Q: What does r2SCAN give for Pb_In in hexagonal C2 In1 Sn1 Y4 (P-6m2, hexagonal) (1/4 substitution)?
A: The lattice constant a is 3.632 Å, the lattice constant c is 15.94 Å, the mean distance from the doped site to its 12 nearest neighbours is 3.530 Å and the change in volume per atom is 0.128 %.

Task: estimate the r2SCAN result for Pb substituting for Bi in Ba5Bi3 (P63/mcm) (1 in 12).
Answer: lattice constant a 10.29 Å, lattice constant c 7.960 Å, mean distance from the doped site to its 11 nearest neighbours 3.914 Å and change in volume per atom 0.237 %